AlAgSeS [Cc, #9], (010) surface plane, terminated by AgSe over Al, from the bulk band edges
functional: hybrid DFT (HSE06)
electron affinity: 3.87 eV

GaV3O8 [Cm], (010) surface, ending in GaV3O8 over GaV3O8, from the bulk band edges
functional: hybrid DFT (HSE06)
electron affinity: 4.69 eV

BaCu2F8 [C2], (20-1) surface, ending in F over F and Cu, from the bulk band edges
functional: DFT (r2SCAN)
electron affinity: 7.58 eV

Co2TeO3F2 [Pnma, #62], (010) surface plane, terminated by F over Co, from the bulk band edges
functional: r2SCAN+U
electron affinity: 3.14 eV

Ga2Ca3As4 [Pnnm, #58], (110) surface plane, terminated by As over Ga, Ca and As, from the bulk band edges
functional: DFT (r2SCAN)
electron affinity: 4.07 eV

NaCl-type NdN, (100) surface plane, terminated by NdN over NdN, from the bulk band edges
functional: DFT (r2SCAN)
remark: 4f levels left out
electron affinity: 3.04 eV

Zn2TeSe [I-42d, #122], (001) surface plane, terminated by a half layer of Zn over TeSe, from the bulk band edges
functional: r2SCAN+rVV10
electron affinity: 3.58 eV

Sn2Ba3P4 [P21/c, #14], (100) surface plane, terminated by Ba (out of BaSn) over a half layer of P, a half layer of P, Sn, 2 Ba, Sn (out of BaSn) and P, from the bulk band edges
functional: r2SCAN+rVV10
remark: The ionisation energy lies outside the usual range, so it may be wrong
electron affinity: 0.59 eV